{"formula": "SiSn", "sg": "P3m1", "xc": "PBE", "density of states at the Fermi level [states/eV per atom]": 0.183}